Computed values

DFT-PBEsol run on Cu2SrSe2 (11-20) surface (#164), 10.3 Å slab finished: CBM depth below vacuum = 2.9 eV
DFT (LDA) run on Al3Ga2InP6 (100) surface (#5), 17.6 Å slab finished: CBM depth below vacuum = 4.5 eV
DFT-PBEsol run on PdCl2, two-dimensional (2D) nanosheet finished: CBM depth below vacuum = 5.4 eV
HSE12s run on Cu2GeS3 (010) surface (#43), 11.2 Å slab finished: CBM depth below vacuum = 4.2 eV
DFT-HSE06 run on LaBS3 (100) surface (#11), 5.0 Å slab finished: CBM depth below vacuum = 3.5 eV
DFT-r2SCAN run on Sc2S2Te (010) surface (#71), 5.1 Å slab finished: CBM depth below vacuum = 3.9 eV
DFT-PBEsol run on Si3Ge2Sn (Cm), (010) surface, 6.0 Å film, hydrogen-capped finished: CBM depth below vacuum = 3.4 eV
N12-SX run on Ga2Te5 (101) surface (#87), 20.6 Å slab finished: CBM depth below vacuum = 3.8 eV
r2SCAN+D3(BJ) run on PtSn2S6 (#12), two-dimensional (2D) nanosheet, 1 layer thick finished: CBM depth below vacuum = 4.9 eV
DFT-PBEsol run on Hg2Zn3Te5 (I-4m2), (100) surface, 8.8 Å film finished: CBM depth below vacuum = 4.0 eV
DFT-HSE06 run on Al3InP2As2 (010) surface (#8), 10.0 Å slab finished: CBM depth below vacuum = 4.3 eV
r2SCAN+SOC run on ZrGd2O5 (001) surface (#63), 5.4 Å slab finished: CBM depth below vacuum = 1.3 eV